Computed values

Compound  Symmetry  System  Method  Result
Hg3AsSe4I  P63mc, no. 186  sheet, layer number N = 1  PBE+D3(BJ)  mean NN distance 2.575 Å; thickness d from the bottommost to the topmost atom 3.618 Å; unit cell dimension a 7.665 Å
ZrTiGeSi3 (1 0 0) surface  C2, no. 5  thickness t = 8.6 Å  LDA  mean NN distance 2.516 Å; film thickness (nucleus to nucleus) 6.706 Å; minimum interatomic distance 2.401 Å
BaSrRh4Ge4 (0 1 0) surface  C2/m, no. 12  thickness t = 6.3 Å  PBEsol  mean NN distance 2.572 Å; film thickness (nucleus to nucleus) 4.887 Å; minimum interatomic distance 2.351 Å
TiHfCN (1 1 0) surface  P4/mmm, no. 123  thickness t = 6.8 Å  PBE  mean NN distance 2.164 Å; film thickness (nucleus to nucleus) 4.594 Å; minimum interatomic distance 2.039 Å